First-principles data

Q: What does PBEsol ΔSCF on r2SCAN+rVV10 geometries give for a Mo atom (bonded to 6 F, and to P of the surface) of intact adsorbed MoF6 on bare, unpassivated (110) InP (coverage 0.68 per nm²) (remark: not checked against measurements; less sure, as electrons probably drifted into a level that the hole pulls down; less sure for a transition metal in a compound)?
A: The core-level Mo 3d5/2 binding-energy shift (relative to Mo bonded to 6 F in gaseous MoF6) is -5.59 eV.

Task: estimate the RPBE ΔSCF on r2SCAN+rVV10 geometries result for a Mo atom (in ClMoO2; bonded to 2 O and Cl, and to Ag of the surface) of the adsorbed product of the step MoO2Cl2 → MoO2Cl* + Cl* on clean Ag(111) (coverage 0.87 per nm²) (remark: not checked against measurements; the product may have lower forms; less sure for a transition metal in a compound).
Answer: core-level Mo 3d5/2 binding-energy shift (relative to Mo bonded to 2 O and 2 Cl in gaseous MoO2Cl2, after adding the adsorbate-free surface's work function) -5.39 eV